First-principles data

orthorhombic SrYCuSi$_{3}$ (Fmmm, orthorhombic); r2SCAN meta-GGA; colour CIELAB (L*): 72; colour CIELAB (a*): -2; colour CIELAB (b*): 4; colour CIELAB (C*): 5
K2Sc2P2O (I4/mmm); r2SCAN meta-GGA; electron effective mass: 0.36 m_e
orthorhombic BaSm$_{2}$CoO$_{5}$ (Immm, orthorhombic); r2SCAN+U; elastic constant (C11): 266 GPa; elastic constant (C12): 59.6 GPa; elastic constant (C13): 104 GPa; elastic constant (C22): 256 GPa; elastic constant (C23): 70.2 GPa; elastic constant (C33): 236 GPa
orthorhombic MgAl$_{4}$ (Immm, orthorhombic); r2SCAN meta-GGA; mean Bader basin volume (Mg): 6.3 Å³; mean Bader basin volume (Al): 19.8 Å³
monoclinic CaNi$_{3}$(P$_{2}$O$_{7}$)$_{2}$ (P2$_{1}$/c, monoclinic); r2SCAN+U; distance to the next valence band of its spin: 0.06 eV
monoclinic YTiSi$_{2}$O$_{7}$ (C2, monoclinic); r2SCAN+U; mean Bader charge (Y): 2.31 e; mean Bader charge (Ti): 2.13 e; mean Bader charge (Si): 3.33 e; mean Bader charge (O): -1.58 e
triclinic Na(H$_{2}$SO$_{4}$)$_{3}$(HSO$_{4}$) (P1, triclinic); r2SCAN+rVV10; computed band gap: 6.64 eV
trigonal BaRhIrO$_{6}$ (P312, trigonal); r2SCAN meta-GGA; shear modulus: 33.9 GPa; Young's modulus: 91.0 GPa; Poisson ratio: 0.34; density: 6.54 g/cm³; hydrostatic bulk modulus: 82.4 GPa; universal anisotropy index: 1.7